Crystal	Space group	Functional	net magnetization [Bohr magnetons per atom]
PbI₂	Pmmn, orthorhombic	rev-vdW-DF2	0.00
antiperovskite Ni₃ZnN	-	r2SCAN meta-GGA	0.00
BiBr₃	C2/m, monoclinic	r²SCAN+D4	0.00
PtTe	R3̄m, rhombohedral	r²SCAN+rVV10	0.00
Sc₂CSe	P6₃/mmc, hexagonal	r2SCAN meta-GGA	0.00
BaMo₂As₂	P4/mbm, tetragonal	r2SCAN meta-GGA	0.00
ordered AgTe₀.₅S₁.₅	Cc, monoclinic	r2SCAN meta-GGA	0.00
T2-MgAl₂C₂	P3̄m1, trigonal	r2SCAN meta-GGA	0.00